Q: What does r2SCAN ΔSCF give for an O atom (of a hydroxyl; neighbours In at 2.13 Å (which has 6 O), In at 2.18 Å (6 O), In at 2.51 Å (5 O); H at 1.004 Å; 1.0 Å from the defect) at interstitial H (charge -1; as a hydroxyl; nearest metals In at 2.8 Å, In at 2.8 Å, In at 2.9 Å, In at 3.0 Å and In at 3.1 Å) in amorphous In-Ga-Zn oxide (In:Ga:Zn = 2:1:1) (remark: a learned potential made the glass; it may ionize in a larger cell; metals trap two of the electrons, and in HSE06 such forms are almost never as stable as charge +1; includes a lasting rearrangement of the glass; without the cell's charged background, about 0.2 eV higher per unit of positive charge)?
A: The O 1s BE shift vs. mean O BE of the defect-free film is 0.75 eV.

Q: What does r2SCAN+rVV10 give for TiCl4 adsorbed on hydroxylated m-ZrO2(001), 7.5 bridging OH nm⁻² (molecular adsorption, coverage 0.93 nm⁻²) (remark: at best metastable, as a reacted form is lower in r2SCAN+rVV10)?
A: The total Bader charge summed over the adsorbate atoms, net of nuclear charge is -0.22 e and the vacuum level shift ΔE_vac due to adsorption is 0.95 eV.